Calculated properties

- (0 0 1) monoclinic FeCoNi surface (space group P2/m, monoclinic), film thickness 6.1 Å: vdW-DF E_vac − E_F 4.68 eV
- (11-20) trigonal Ti2TaW3 surface (space group P3m1, trigonal), film thickness 6.7 Å: LDA E_vac − E_F 4.54 eV
- (0001) hexagonal Sn surface (space group P63/mmc, hexagonal), hydrogen-terminated film, 15.3 Å thick: PBE E_vac − E_F 4.55 eV
- Mo3Sn, (0001) film, about 9 Å thick, with Cd for the outermost Sn: LDA E_vac − E_F 5.23 eV
- Bi3SbSe3Te3, substitutional Ti on the Bi site (site 1 of 3) in a sheet, site fraction 1/6: PBEsol (remark: doubtful) E_vac − E_F 4.69 eV
- (1 0 1) tetragonal Ba2Mg surface (space group I4/mcm, tetragonal), film thickness 8.4 Å: PBEsol E_vac − E_F 2.47 eV
- (1 0 0) tetragonal RuAl2 surface (space group I4/mmm, tetragonal), film thickness 6.3 Å: PBE E_vac − E_F 4.27 eV
- Fe2Co, (001)-oriented film, film thickness ~12 Å, {110}-oriented with respect to the parent cubic axes, Ru in place of the outermost Fe: PBE E_vac − E_F 5.34 eV